Calculated properties

The (100) surface of Zr3N4 (Fd-3m) was studied in r2SCAN meta-GGA, where its surface formation energy equals 1.21 J/m^2.
The (0001) surface of Ta2C (P63mc) was studied in r2SCAN meta-GGA, where its surface formation energy equals 2.82 J/m^2.
The (10-1) surface of rubidium cerium gadolinium sulfide (Rb7Ce4GdS12) (P2/m) was studied in r2SCAN+rVV10, where its surface formation energy equals 0.45 J/m^2.
The (10-11) surface of hexagonal ε-niobium nitride was studied in r2SCAN meta-GGA, where its surface formation energy equals 1.54 J/m^2.